When the Σ25 (710)[001] symmetric tilt grain boundary in fcc Ir is calculated with r2SCAN meta-GGA, the minimum Ir–Ir separation is 2.36 Å.